* bare Ti(0001), ordered monolayer of the carboxylic acid C13H26O2 (R-COOH → RCOO* + ½ H2, R = dodecyl), 5.39 molecules per nm², 2 per cell: r2SCAN+rVV10 on rev-vdW-DF2 geometries (remark: this kind of calculation missed its lab check; r2SCAN+rVV10's magnetism here may be an artefact; such changes were mostly too negative; a carboxylate has bent over, and binds through its carbon too; without spin, though the layer may be magnetic) change in work function after coating (Δφ) -1.66 eV
* surface reaction CH₃NCHC(CH₂)OH_ads → CH₃NCHC(CH₂)O_ads + H_ads on NiSi(010) terminated by both Ni and Si atoms (axis convention b < a < c): harmonic transition-state theory on r2SCAN+rVV10//rev-vdW-DF2 (remark: the same calculation in rev-vdW-DF2 missed its lab check on barriers) log10 of the forward rate coefficient in s⁻¹ at 200 °C 11.4, log10 of the forward rate coefficient in s⁻¹ at 300 °C 11.8, log10 of the forward rate coefficient in s⁻¹ at 400 °C 12.0, log10 of the reverse rate constant in s⁻¹ at 300 °C, per site at unit coverages 1.7, log10 of the reactive sticking probability at 300 °C 0.0
* Sb2Te3, recoiling Te atom, tetradymite structure, bonded to 6 Sb, 140-atom cell at 0 K, at r2SCAN+rVV10's lattice, kicked about 3° off [10-10], 36° from pointing at a bonded neighbour, on a line that passes 1.9 Å from the Sb atom 2.6 Å ahead, one trajectory after a recoil of 10.9 eV: r2SCAN molecular dynamics (remark: an atom ends near the limit at which its site counts as vacant) number of Sb lattice sites left unoccupied 1, number of Te lattice sites left unoccupied 0.00
* In-Ga-O in the amorphous phase (In:Ga at. ratio 1:1), O atom (neighbours Ga at 1.84 Å (which has 4 O), Ga at 1.84 Å (4 O), In at 2.16 Å (6 O); 3.86 Å from the defect) at an O vacancy (charge 0; the missing O was bonded to 1 In and 2 Ga; nearest metals Ga at 1.4 Å, In at 1.9 Å, Ga at 2.2 Å, In at 3.6 Å and Ga at 3.7 Å): r2SCAN (remark: not checked against measurements; a learned potential made the glass; with the core hole its sign may differ) initial-state ΔBE(O 1s) vs. the O mean in the defect-free film 0.33 eV, initial-state O 1s core-level binding energy shift relative to the same atom in the defect-free structure 0.59 eV
* elementary step Al(CH₃)ClF* → AlClF* + CH₃* on the Al-terminated D0₂₃-ZrAl₃(110) slab: harmonic transition-state theory on RPBE//rev-vdW-DF2 log10 of the forward rate coefficient in s⁻¹ at 200 °C 8.4, log10 of the forward rate coefficient in s⁻¹ at 300 °C 9.1, log10 of the forward rate coefficient in s⁻¹ at 400 °C 9.6, log10 of the reverse rate constant in s⁻¹ at 300 °C, per site at unit coverages 11.1, log10 of the reactive sticking probability at 300 °C 0.0
* monolayer of SnS-type Si₂STe whose upper sublayer holds Si and S and whose lower sublayer holds Si and Te, P1 structure, lowest found in a 2×2 supercell, polar-phase lattice parameters: r2SCAN+rVV10 (remark: not checked against measurements; only roughly relaxed, and may have returned to the polar or another known form) magnitude of ΔV across it 0.60 V, height difference h between the uppermost and lowermost atomic planes 4.40 Å
* F on O's site in amorphous Ga-Zn oxide (Ga:Zn = 1:1): HSE06 (remark: a learned potential made the glass; not checked against measurements; a lower hop is often missed; one hop doesn't show how mobile it is) σ_site of the lowest single-jump barrier for F migration, charge +1 0.44 eV
* amorphous oxide with a metal composition of In:Ga:Zn = 1:1:4, O atom (neighbours Ga at 1.83 Å (which has 4 O), Zn at 1.93 Å (4 O), Zn at 1.94 Å (4 O)), non-defective cell, melt-quench realization 5, spectrum broadened by 1 eV, photon energies calibrated using the experimental ZnO peak: r2SCAN with half a core hole (remark: such values missed their lab check; a learned potential made the glass) O K-edge absorption threshold (taken at a cross-section of 0.25 Mb) 532.09 eV, absorption-weighted mean photon energy ⟨E⟩ at the O K edge from 528 to 548 eV 539.07 eV, photon energy of the 1st of 3 absorption maxima at the oxygen K edge 535.8 eV, O K-edge NEXAFS peak energy (2nd peak out of 3) 541.9 eV, O K-edge photoabsorption peak location (no. 3 of 3) 547.1 eV
* monoclinic HfO2 (P21/c), Al on Hf's site next to Sc on Hf's site, charge -1, spin 1/2, about C1 symmetry, nucleus: O with 1 Al at 1.87 Å, 1 Hf at 2.12 Å and 1 Sc at 2.76 Å, with the most spin: HSE06 (remark: this charge is never the stable one) ¹⁷O principal hyperfine coupling constant (smallest in magnitude) 45.4 MHz, ¹⁷O principal hyperfine coupling constant (middle by magnitude) 46.2 MHz, ¹⁷O A-tensor eigenvalue of largest magnitude -248 MHz, A_iso^core(¹⁷O) 84.0 MHz
* initially bare CoSi2(111), ending in a Si-Co-Si trilayer, after adsorbing 3.6 Cl per nm², 1.10 nm² cell: r2SCAN+rVV10 Q_Bader (mean) of added Cl bound to 1 Si -0.76 e, average Cl-Si distance for added Cl with 1 bonded Si neighbors 2.065 Å
* alpha-aluminium oxide (R-3c), vanadium-on-Al substitution, charge +1, spin 1/2, about C1 symmetry, nucleus: O with 1 V at 1.80 Å and 3 Al at 1.91 to 2.07 Å, 1.8 Å from the atom with the most spin: r2SCAN on HSE06 geometries ¹⁷O C_Q 1.66 MHz, spin-up minus spin-down electron count in the atom's Voronoi cell -0.030 electrons
* second transition state in the aqueous cleavage of the Si-O bond of Si(CH2CH2CF3)(OH)2-OSiH3 (a cluster model of a low-k film or a silane's monolayer) by H3PO4, 3 further explicit waters, etchant at 1 mol/L, associative path; at this point: Si-O breaks: B3LYP-D4/C-PCM silicon–oxygen separation along the bond to the leaving group 2.221 Å, imaginary frequency magnitude 51 1/cm